Simulation summary

Sc<sub>6</sub>SbSe<sub>4</sub> (Cmcm)
functional: r2SCAN+rVV10
ρ: 5.04 g/cm3
energy relative to the most stable decomposition products: 44 meV atom⁻¹
cohesive energy (E<sub>coh</sub>): 5.10 eV per atom
Fermi-level density of states: 0.69 per eV per atom

Ba3Ta6Si4O26 (P-62m)
functional: DFT (r2SCAN)
ρ: 6.15 g/cm3
energy relative to the most stable decomposition products: -29 meV atom⁻¹
cohesive energy (E<sub>coh</sub>): 6.98 eV per atom

NdAgGa<sub>3</sub> (I4mm)
functional: r2SCAN+rVV10
ρ: 7.79 g/cm3
energy relative to the most stable decomposition products: 45 meV atom⁻¹
Fermi-level density of states: 0.22 per eV per atom

Th<sub>5</sub>Ru<sub>19</sub>P<sub>12</sub> (P-62m)
functional: DFT (r2SCAN)
ρ: 10.41 g/cm3
energy relative to the most stable decomposition products: -56 meV atom⁻¹
cohesive energy (E<sub>coh</sub>): 6.24 eV per atom
Fermi-level density of states: 0.37 per eV per atom

ZrTi<sub>4</sub>N<sub>6</sub> (C2/m)
functional: DFT (PBEsol)
ρ: 5.32 g/cm3
energy relative to the most stable decomposition products: 83 meV atom⁻¹
Fermi-level density of states: 0.30 per eV per atom

Mn<sub>5</sub>Ge<sub>2</sub>Si (Cmcm)
functional: DFT (r2SCAN)
ρ: 6.90 g/cm3
energy relative to the most stable decomposition products: 4 meV atom⁻¹
cohesive energy (E<sub>coh</sub>): 3.82 eV per atom
Fermi-level density of states: 0.38 per eV per atom

Pd<sub>3</sub>Sb<sub>2</sub>P (Cmc2<sub>1</sub>)
functional: DFT (r2SCAN)
ρ: 8.79 g/cm3
energy relative to the most stable decomposition products: 69 meV atom⁻¹
cohesive energy (E<sub>coh</sub>): 3.85 eV per atom
Fermi-level density of states: 0.42 per eV per atom

CaNb<sub>4</sub>O<sub>8</sub> (Cm)
functional: r2SCAN+rVV10
ρ: 5.65 g/cm3
energy relative to the most stable decomposition products: -9 meV atom⁻¹
cohesive energy (E<sub>coh</sub>): 6.93 eV per atom
Fermi-level density of states: 0.21 per eV per atom

CsEuAsSe3 (P21/c)
functional: r2SCAN+rVV10
ρ: 5.35 g/cm3
energy relative to the most stable decomposition products: 23 meV atom⁻¹
cohesive energy (E<sub>coh</sub>): 3.68 eV per atom

CrVO<sub>3</sub> (R3c)
functional: r2SCAN+U
ρ: 5.05 g/cm3
energy relative to the most stable decomposition products: 8 meV atom⁻¹

PtGeTe (P2<sub>1</sub>3)
functional: DFT (r2SCAN)
ρ: 10.52 g/cm3
energy relative to the most stable decomposition products: 29 meV atom⁻¹
cohesive energy (E<sub>coh</sub>): 4.42 eV per atom

ordered ZnTe<sub>0.5</sub>Se<sub>0.5</sub> (P-4m2)
functional: r2SCAN+rVV10
ρ: 5.56 g/cm3
energy relative to the most stable decomposition products: 25 meV atom⁻¹
cohesive energy (E<sub>coh</sub>): 2.80 eV per atom